C [Fd-3m], Cr on C's site, neutral, 2 unpaired electrons, 1e20 defects/cm³, 300 K, relaxation-time approximation by HSE06 (partly with r2SCAN force constants) + T-matrix and Boltzmann transport (remark: the same calculation in r2SCAN missed its lab check; leaves out scattering by the defect's spin or reorientation; from a small supercell, whose images affect the defect strongly) => phonon frequency at 50% thermal conductivity accumulation 5.5 THz, phonon mean free path at 50% cumulative thermal conductivity 650 nm
the reaction Ti(CH3CH(CH3)O)2N* → Ti(CH3CH(CH3)O)2* + N* on N/Ti-terminated TiN(100) by harmonic transition-state theory on RPBE//rev-vdW-DF2 => log10 of the rate constant of the forward reaction in s⁻¹ at 200 °C -16.9, log10 of the rate constant of the forward reaction in s⁻¹ at 300 °C -11.7, log10 of the rate constant of the forward reaction in s⁻¹ at 400 °C -8.0, log10 of the reverse reaction rate per site in s⁻¹ at unit coverages and 300 °C 11.4
isolated neutral Mo–Ag atom pair, ΔE = E_pair − ΣE_atom, lowest electronic state identified by scalar-relativistic Hartree-Fock (remark: not checked against measurements) => interatomic potential at 0.7 Å 966.7 eV, interatomic potential at 0.8 Å 565.0 eV, interatomic potential at 0.9 Å 337.7 eV, interatomic potential at 1 Å 209.1 eV, interatomic potential at 1.1 Å 133.6 eV, interatomic potential at 1.2 Å 87.83 eV
oxygen-doped wurtzite GaN (12.5% of the anion sites) with 4.17% compensating cation vacancies, unstrained Ga46N42O6 supercell by DFT-PBEsol (remark: the same calculation in r2SCAN+rVV10 missed its lab check) => ε_∞ perpendicular to c 5.54, ion-clamped dielectric constant parallel to c 5.73
the reaction Al(hfac)(CH3)* → Al(hfac)* + CH3* on Ru(0001), hfac: hexafluoroacetylacetonate by harmonic transition-state theory on optB88-vdW//rev-vdW-DF2 (remark: the same calculation in rev-vdW-DF2 missed its lab check on barriers) => log10 of the rate constant of the forward reaction in s⁻¹ at 200 °C 2.0, log10 of the rate constant of the forward reaction in s⁻¹ at 300 °C 3.7, log10 of the rate constant of the forward reaction in s⁻¹ at 400 °C 4.9, log10 of the reverse reaction rate per site in s⁻¹ at unit coverages and 300 °C 6.8
shorted capacitor of monoclinic (P21/c) ZrO2 (001) between Ti-ended TiN(111) electrodes, 8 cation planes thick, clamped to the polar phase's lattice, twofold axis a along the polar phase's long axis, rock-salt TiN strained to fit the film, abrupt single-domain model by HSE06 band edges on the r2SCAN+rVV10 line-up (remark: this method missed its lab check) => Schottky barrier for electrons, averaged over the two electrodes 0.83 eV, hole Schottky barrier φ_p (top and bottom interface average) 4.52 eV
gas-phase reaction InMe2(tBu) → InHMe2 + Me2C=CH2 by r2SCAN-D4//PBE0-D3(BJ) (remark: not checked against measurements) => ΔH(298 K) of reaction 69.5 kJ/mol
Mo(HF)(NH)F5* dissociation to Mo(NH)F5* + HF* on β-Mo2N(001) (Mo/N termination) by harmonic transition-state theory on r2SCAN+rVV10//rev-vdW-DF2 (remark: the same calculation in rev-vdW-DF2 missed its lab check on barriers; may include the slab's own magnetism; only an estimate, as no saddle converged) => log10 of the reverse reaction rate per site in s⁻¹ at unit coverages and 300 °C 9.6
amorphous oxide of In and Zn in the atomic ratio 2:1, O atom (bonded to 2 In and 2 Zn; 2.85 Å from the defect) at interstitial H (charge -1; as a hydroxyl; nearest metals Zn at 2.6 Å, In at 2.7 Å, In at 2.8 Å, Zn at 2.9 Å and In at 3.1 Å) by DFT-r2SCAN (remark: not checked against measurements; a learned potential made the glass; it may ionize in a larger cell; metals trap two of the electrons, and in HSE06 such forms are almost never as stable as charge +1; without the cell's charged background, about 0.2 eV higher per unit of positive charge; with the core hole its sign may differ) => O 1s binding energy shift in the initial-state approximation, relative to the O mean in the pristine film -0.09 eV, initial-state ΔBE(O 1s) vs. the same atom without the defect -0.17 eV
a-In–Ga–Zn–O with cation ratio In:Ga:Zn = 4:2:3, Zn atom (bonded to 3 O; to 4 O without the defect; 2.37 Å from the defect) at an O vacancy holding one H (charge +1; as H on metal; the missing O was bonded to 1 In, 1 Ga and 1 Zn; nearest metals Ga at 1.8 Å, In at 2.1 Å, Zn at 2.4 Å, In at 3.2 Å and Zn at 3.3 Å) by DFT-r2SCAN (remark: not checked against measurements; a learned potential made the glass; without the cell's charged background, about 0.2 eV higher per unit of positive charge; with the core hole its sign may differ) => Zn 1s binding energy shift in the initial-state approximation, relative to the Zn mean in the pristine film 0.55 eV, initial-state ΔBE(Zn 1s) vs. the same atom without the defect 0.94 eV
one platinum atom replacing aluminum in the outermost plane of the aluminum-terminated (110) face of gamma-TiAl, Miller indices refer to the four-atom cell by BEEF-vdW on rescaled rev-vdW-DF2 geometries (remark: the same calculation in rev-vdW-DF2 missed its lab check on pure metals) => substitution energy of Pt for Al relative to bulk Pt and bulk Al -1.15 eV, energy of the impurity at this site relative to the same kind of site 5.5 Å deep (negative means more stable here) -0.10 eV
GaP(110) clean surface, reaction Be (adatom) + Ga (top layer) → Be (top layer) + Ga (adatom) (an adatom's exchange into the top layer), 1.25 nm² surface cell by RPBE//r2SCAN+rVV10 (remark: not checked against measurements) => transition-state energy relative to an intermediate 0.66 eV, reverse barrier relative to an intermediate state 1.73 eV
wurtzite AlN doped with 8.33% Lu on the cation sites, single-domain (0001) epitaxial film, +1% biaxial strain, alloy modeled by one Al44Lu4N48 SQS by DFT-PBEsol (remark: not checked against measurements) => elastic modulus C11 329 GPa, elastic modulus C12 126 GPa, elastic modulus C13 114 GPa, elastic modulus C33 278 GPa, elastic modulus C44 107 GPa
amorphous HfO2 with 6.7 OH/nm², inhibitor layer of 1,3-dimethylimidazol-2-ylidene (bound by IMe + H* → C5H9N2*), 1.19 nm² supercell by r2SCAN+rVV10 (remark: this method missed its lab check on layers' densities and losses; one more molecule would fit; one patch of a glass that a learned potential made) => mean reaction energy of the molecules added between 0 and 0.8 per nm² -1.89 eV, mean reaction energy of the molecules added between 0.8 and 1.7 per nm² -1.12 eV
β-Si3N4 [P63/m], Al_Si, q = -1 by DFT-PBEsol (remark: its small supercell probably lowers the symmetry) => on-site IFC of Al (softest axis) 22.5 eV/Å², middle eigenvalue of the on-site force-constant matrix of Al 25.4 eV/Å², on-site force constant of Al along the stiffest direction 27.9 eV/Å²
amorphous Ga-Zn oxide (Ga:Zn = 1:5), Ga atom (bonded to 4 O; 3.13 Å from the defect) at interstitial H (charge -1; as H on metal; nearest metals Ga at 1.6 Å, Zn at 2.0 Å, Zn at 2.8 Å, Zn at 2.9 Å and Zn at 3.1 Å) by DFT-r2SCAN (remark: not checked against measurements; a learned potential made the glass; usually not the lowest form at this charge; includes a lasting rearrangement of the glass; without the cell's charged background, about 0.2 eV higher per unit of positive charge; with the core hole its sign may differ) => Ga 1s binding energy shift in the initial-state approximation, relative to the Ga mean in the pristine film -0.26 eV, initial-state ΔBE(Ga 1s) vs. the same atom without the defect -0.02 eV
MgCl2(10-14), reaction Mg(Me2amd)2* → Mg vacancy + Mg(Me2amd)2(g) (Me2amd = N,N'-dimethylacetamidinate) at a top Mg atom (originally bonded to 5 Cl), 1.56 nm² surface cell by ωB97M-V//r2SCAN+rVV10 (remark: not checked against measurements) => desorption energy (E_des) of the etch product 3.29 eV
bare Ir(111) surface, surface Ir atom (bonded to H and 9 Ir, and to Si of the adsorbate; 0.2 Å above the adsorbate-free surface's top heavy atom; one of 2 alike) beside reacted SiH3 (split into SiH (on Ir) and 2 × H (on Ir)), adsorption density 0.98 nm⁻² by RPBE ΔSCF on r2SCAN+rVV10 geometries (remark: its lab check passed, but had no case like this; other products may be lower) => E_B(Ir 4f7/2) (E_F = 0, calibrated to one experimental line) 60.74 eV, Ir 4f7/2 core-level shift with respect to the substrate line -0.07 eV
monolayer InSe on a polar monolayer of α-In2Se3-type Ga2Te3, 1×1 on 1×1 cells, the polar layer strained to fit, as the polar layer's dipole switches from away from InSe to toward it by HSE06-D3(BJ) on r2SCAN+rVV10 geometries (remark: not checked against measurements) => energy change per unit area 1.21 meV/Å^2, change in the electrostatic potential jump across the slab (upper minus lower vacuum) 1.855 V
zinc-blende GaAs [F-43m], Ru on Ga's site, net spin 1 μB at charge 0 and 2 μB at charge -1 by HISS (remark: the spin is unsure; such values missed their lab check) => vertical emission energy for radiative electron capture at charge state 0 0.45 eV, vertical photoionization energy for electron emission from charge state -1 0.83 eV, vertical photoluminescence energy for hole capture at charge -1 0.89 eV, vertical valence-band-to-defect transition energy, initial charge 0 1.27 eV
H-covered 4H-SiC(0001) with bilayer steps, apart from the reacting sites, reaction SiH2(g) → SiH2* (addition to dangling bonds; one Si atom bonds to the bare site) at a bare C atom at a step's edge, H on an adjacent C, 2.62 nm² surface cell by r2SCAN+rVV10 (remark: not checked against measurements; a structure isn't fully relaxed) => E_rxn (product vs. separated reactants) -3.20 eV
dissociation of gaseous C2H3Cl into CHCl and CH2, parent molecule: chloroethylene by B2GP-PLYP-D3(BJ)//ωB97X-D3(BJ) (remark: not checked against measurements; a ground state's spin is unsure) => bond strength (BDE, 0 K) 7.06 eV
isolated neutral Ar–Mo atom pair, unrestricted formalism, lowest electronic state obtained by scalar-relativistic r2SCAN => ⟨S²⟩(R = 0.6 Å) 0.00, ⟨S²⟩(R = 0.7 Å) 0.00, ⟨S²⟩(R = 0.8 Å) 2.01, ⟨S²⟩(R = 0.9 Å) 2.01, ⟨S²⟩(R = 1 Å) 2.01, ⟨S²⟩(R = 1.1 Å) 6.00
AlN(10-10) clean surface, reaction Be (adatom) + Al (top layer) → Be (top layer) + Al (adatom) (an adatom's exchange into the top layer), 1.23 nm² surface cell by HSE06-D3(BJ)//r2SCAN+rVV10 (remark: not checked against measurements) => energy of reaction -0.55 eV
the gas-phase ion-pair formation e⁻ + GaMeCl2 → GaCl2⁻ + CH3⁺ + e⁻ by PBE0-D3(BJ)//ωB97X-D3(BJ) (remark: not checked against measurements) => thermochemical reaction threshold ΔE(0 K) 10.13 eV
elementary step *AlH(N(CH3)3) → *AlH + *N(CH3)3 on the (111) surface of platinum by r2SCAN+rVV10//rev-vdW-DF2 (remark: this method puts whole depositions too far uphill; a pose with a barely broken bond is lower) => ΔE_rxn (species adsorbed separately) -0.27 eV
amorphous In-Ga-Zn oxide (In:Ga:Zn = 4:1:1), O atom (bonded to 3 In and 1 Zn at 1.96 to 2.20 Å), defect-free, quenched sample 4 by DFT-r2SCAN (remark: such values missed their lab check; a learned potential made the glass) => electric quadrupole coupling constant C_Q of the O-17 nucleus -1.65 MHz, EFG asymmetry parameter η 0.83
Hf in place of one Nb atom 4.1 Å below the Si-terminated NbSi2(10-12) surface by rev-vdW-DF2 (remark: this method missed its lab check on pure metals) => substitution energy of Hf for Nb relative to bulk Hf and bulk Nb 0.23 eV
methylated amorphous SiO2 with 2.8 Si-CH3/nm² and 1.4 OH/nm² (model of SiOCH), reaction [C4H11O3Si]* + Ru(tmm)(CO)3 → [C4H11O3Si]Ru(tmm)(CO)2* + CO (Ru(tmm)(CO)3 = tricarbonyl(trimethylenemethane)ruthenium) at a full inhibitor layer of butyltrihydroxysilane (bound by Si(nBu)(OH)3 → SiC4H11O3* + H*; 2.8 per nm²), 1.45 nm² supercell by r2SCAN+rVV10 (remark: an unconfirmed saddle; one patch of a glass that a learned potential made; the slab may have a lower form) => Bader partial charge on the reacting O atom in the transition-state structure -1.49 e, Bader partial charge on the reacting Ru atom in the transition-state structure 0.88 e, Bader partial charge on the reacting C atom in the transition-state structure 1.13 e
aqueous oxidation of the Si-Si bond of Si(SiH3)(CH3)(OH)-SiH3 (a cluster model of silicon with carbon) by H2O2, explicit solvation by 3 extra waters, 1 molar etchant, oxidation in more than one elementary step by LC-ωPBE-D3(BJ)/SMD//B3LYP-D4 (remark: this method missed its lab check; the change with temperature is unreliable) => log10 of the reaction rate per bond in 1/s from the Eyring equation at 80 °C with 1 M etchant -9.8
polar orthorhombic (Pca21) Hf0.5Zr0.5O2 with Al on 6.25% of the cation sites, Y on 6.25% of the cation sites and compensating vacancies on 3.12% of the O sites, stress-free, one quasi-random Hf14Zr14Al2Y2O62 cell, single domain, axis 1 the long one and 3 along the polarization as counted from fluorite by DFT-PBEsol (remark: not checked against measurements; uncertain, as one strain is very soft) => piezoelectric modulus d33 -4.8 pm/V, piezoelectric modulus d31 -0.7 pm/V, piezoelectric modulus d32 -2.3 pm/V, piezoelectric modulus d15 -6.7 pm/V, piezoelectric modulus d24 21.2 pm/V
gas-phase dissociative ionization e⁻ + PtCp(OH) → PtCp + OH⁺ + 2 e⁻ by r2SCAN-D4//ωB97X-D3(BJ) (remark: not checked against measurements) => thermochemical reaction threshold ΔE(0 K) 16.78 eV